Computed values

According to band alignment (HSE06, as a correction to r2SCAN+rVV10), CsTbBr4(010) in P-1, #2 (against: Si) (remark: about 0.7 eV more on a face of like energy; 4f levels left out) has a HSE06 hole barrier Φh from Si at the lowest-energy surface of 1.83 eV.

According to band alignment (HSE06, as a correction to r2SCAN+U+rVV10), the (010) surface of La2NiHfO6 in P21/c (against: Si) (remark: about 1.2 eV less on a face of like energy) has a HSE06 hole barrier Φh from Si at the lowest-energy surface of 1.04 eV and a minimum band offset relative to silicon (HSE06) of 1.04 eV.

At the band alignment (HSE06, as a correction to r2SCAN+rVV10) level, Rb3K(TeO3)2(0001) in P-3, #147 (against: Si) (remark: about 0.4 eV more on a face of like energy) shows a HSE06 hole barrier Φh from Si at the lowest-energy surface of -0.75 eV and a minimum band offset relative to silicon (HSE06) of -0.75 eV.